{"compound": "Li2BeSiO4", "space_group": "I-42m", "method": "DFT-r2SCAN", "calculated direct band gap [eV]": 6.58}
{"compound": "tetragonal MnPt₂Be", "space_group": "P4/mmm, no. 123", "method": "DFT-r2SCAN", "heat of formation [eV/atom]": -0.8}
{"compound": "tetragonal V₃Te₂", "space_group": "I4/mmm, no. 139", "method": "DFT-r2SCAN", "mass per unit volume [g/cm3]": 6.46, "cohesion energy [eV/atom]": 3.97, "Fermi-level density of states [per eV per atom]": 0.521}
{"compound": "cubic Cs₂TlYF₆", "space_group": "Fm3̄m, no. 225", "method": "DFT-r2SCAN", "B0 [GPa]": 35}